formula & space group & case & functional & calculated E_g^dir [eV] & experiment \\
\hline
YCaNO & #123 & - & B1WC & 1.675 & - \\
Al3GaAs4 & #156 & on the lattice of InAl3As4 & r2SCAN meta-GGA & 1.295 & unstrained Ga0.25Al0.75As (alloy, F-43m): smallest direct gap = 2.42 eV (300 K, Schottky barrier photoresponse) \\
InAsSSe3 & P1 & - & r²SCAN0 & 3.610 & - \\
LiBSiS4 & #82 & - & DD-RSH-CAM & 4.597 & - \\
Rb2Ag2ThO4 & C2/m & - & HSE06 hybrid DFT & 3.668 & - \\
Zn3Mg2S4Se & #160 & - & rev-vdW-DF2+U & 1.876 & - \\
Ba2PbF6 & Immm & - & MS-B86bl & 5.625 & - \\
Sb3O4Br & #123 & - & DFT (PBEsol) & 1.249 & - \\
BiRbSeTe & #160 & - & r2SCAN meta-GGA & 1.657 & - \\
Ga2Li2Se3Te & #5 & +2% biaxial strain in the (010) plane & HSE06 hybrid DFT & 2.877 & - \\
BeZn3Te4 & P-43m & -0.75% biaxial strain in the (111) plane & PBEsol+D3(BJ) & 1.837 & - \\
Zn4HgTe5 & #160 & - & DFT (PBEsol) & 0.424 & - \\
Ca5TeSe4 & #71 & at 1 GPa & TPSSh & 2.559 & - \\
zhangpeishanite (BaFCl) & - & +2.4% shear strain between [001] and [110] & DFT (PBEsol) & 5.197 & - \\
SnZn4Se5 & Imm2 & -0.5% biaxial strain in the (001) plane & DD-RSH-CAM & 1.870 & - \\
CsK2OBr & #123 & - & DD-RSH-CAM & 3.049 & - \\
ScSrF5 & #2 & - & HSE06 hybrid DFT & 7.868 & - \\
Ca2SSe & #123 & - & SCAN0 & 4.196 & - \\
Ge2N2O & #36 & - & HISS & 5.529 & - \\
Mg2SiS4 & #227 & - & DFT-LDA & 1.107 & - \\
AuBaO2 & #12 & - & SCAN0 & 4.038 & - \\
GaSc3N4 & #47 & - & HSE06 hybrid DFT & 1.595 & - \\
PbGeSi4 & #8 & - & r²SCAN+rVV10 & 0.474 & - \\
AlSc2Ga2N5 & #160 & - & GW (G₀W₀@HSE06) & 2.772 & - \\